Simulation summary

At the PBEsol level, the neutral tin vacancy in ordered Sn<sub>0.5</sub>Ge<sub>0.5</sub> [P6<sub>3</sub>mc] (36-atom simulation cell) shows a mean outward shift of the defect site's first shell of neighbours of -0.576 Å and a largest shift of a host atom of 0.684 Å. According to PBEsol, Zr<sub>3</sub>Si<sub>3</sub>N<sub>8</sub> [R3] (remark: doubtful) has an electron effective mass of 1.07 electron masses. At the PW91 level, ordered Hf<sub>0.5</sub>Ti<sub>0.5</sub>O<sub>2</sub>(110) [I4<sub>1</sub>md] (film 9.4 angstroms in thickness) (remark: doubtful: it includes the strain energy of another functional's geometry) shows a surface energy of 0.97 J/m². At the PBE level, SnZrO<sub>4</sub>(001) [I4<sub>1</sub>/amd] (film 3.4 angstroms in thickness) shows an electron affinity of 5.51 eV. According to PBE, GeSi<sub>2</sub>N<sub>4</sub>(010) [P2<sub>1</sub>/m] (film 6.0 angstroms in thickness) has an ionization energy of 6.15 eV. According to PET-OMAD-S (machine-learned potential), Bi<sub>2</sub>Tl [P6/mmm] has a volume of 30.4 Å³ per atom. At the LDA level, Sn<sub>2</sub>CGe [R3m] shows a lowest optical phonon at the zone centre (negative if imaginary) of 60.64 cm⁻¹. According to PBE, the (001) surface of NaTl [Fd-3m] (15.0 Å film) (remark: doubtful: it includes the strain energy of another functional's geometry) has a surface energy of 0.32 J/m².